First-principles data

Crystal & System & Theory & Remark & Diffusion cross-section Q⁽¹⁾ at E = 100 eV [Å²] & Diffusion cross-section Q⁽¹⁾ at E = 300 eV [Å²] & Diffusion cross-section Q⁽¹⁾ at E = 1000 eV [Å²] & Diffusion cross-section Q⁽¹⁾ at E = 3000 eV [Å²] \\
\hline
two-atom system of uncharged Si and As in free space & collision treated classically, repulsive wall only, lowest state found, as a function of relative translational energy & scalar-relativistic MP2 & not checked against measurements & 3.29 & 1.89 & 0.966 & 0.447 \\